Crystal	Symmetry	Functional	Remark	Bulk modulus divided by modulus of rigidity	Speed of longitudinal sound waves [km/s]	Transverse elastic wave velocity v_t [km/s]	v_m [km/s]	Debye characteristic temperature [K]	κ_min [W m⁻¹ K⁻¹]
FeRh5Ga6	Immm	r²SCAN	metallic, and in good metals electrons carry most of the heat	2.39	5.42	2.81	3.14	395	1.1
AgCoInF6	P-31c	r2SCAN+U	-	3.41	3.78	1.73	1.95	237	0.67
MoO8V2	C2/m	r²SCAN	-	2.10	8.38	4.52	5.05	648	1.8
HfP2S6	P42/m	r²SCAN	-	1.74	3.73	2.13	2.37	243	0.53
Ca5Ga2Al3Sn	P-6m2	r²SCAN	metallic, and in good metals electrons carry most of the heat	1.57	5.14	3.02	3.34	343	0.74
Ge2La3Pd4	C2/m	r²SCAN	metallic, and in good metals electrons carry most of the heat	4.59	3.80	1.56	1.77	185	0.48
Ga2MnSSe3	P1	r²SCAN	-	1.83	3.93	2.21	2.46	252	0.55
olivine-type LiO4ScSi	-	r²SCAN	-	1.62	8.03	4.67	5.18	700	2.0
InRu4Ti3	R-3m	r²SCAN	metallic, and in good metals electrons carry most of the heat	2.24	6.12	3.23	3.62	438	1.2
Al4Pt3Rh	R3	r²SCAN	metallic, and in good metals electrons carry most of the heat	2.83	5.07	2.48	2.79	342	0.95
Cl6KNaPb2	R3	r2SCAN+rVV10	-	4.39	2.86	1.19	1.35	129	0.30
Ge3Pd2RuSc3	Amm2	r²SCAN	metallic, and in good metals electrons carry most of the heat	2.15	5.57	2.99	3.34	388	0.98
Sc7Pt2Se2	Imm2	r²SCAN	metallic, and in good metals electrons carry most of the heat	2.15	4.80	2.57	2.87	312	0.73
Ag2MgSr	P63/mmc	r²SCAN	metallic, and in good metals electrons carry most of the heat	2.03	3.35	1.83	2.04	205	0.44
InLa2Pd4Si3	P-4m2	r²SCAN	metallic, and in good metals electrons carry most of the heat	3.00	4.74	2.28	2.56	284	0.72
CuLa2O12Se4	P21/c	r²SCAN	-	2.33	4.15	2.17	2.43	288	0.75
Al3Ti2Zn3	Pmmm	r²SCAN	metallic, and in good metals electrons carry most of the heat	1.34	6.67	4.08	4.50	545	1.4
TiMnCo2Ir2Al2	P-4m2	r²SCAN	metallic, and in good metals electrons carry most of the heat	1.93	5.78	3.20	3.56	450	1.2
GaLa2Pt4Zn3	P-4m2	r²SCAN	metallic, and in good metals electrons carry most of the heat	5.36	3.66	1.41	1.60	178	0.50
Ca2Pd3ZnGe4	P-4m2	r²SCAN	metallic, and in good metals electrons carry most of the heat	3.54	4.37	1.98	2.24	250	0.66
Au2BaCa2	Cmc21	r²SCAN	metallic, and in good metals electrons carry most of the heat	2.86	2.62	1.28	1.44	135	0.29
AuGe2LaNi	P4/nmm	r²SCAN	metallic, and in good metals electrons carry most of the heat	2.07	4.44	2.41	2.69	301	0.73
Y2AsO	R-3m	r²SCAN	metallic, and in good metals electrons carry most of the heat	1.79	5.59	3.16	3.51	393	0.93
Al4AuPtY2	Amm2	r²SCAN	metallic, and in good metals electrons carry most of the heat	1.60	5.12	2.99	3.32	369	0.86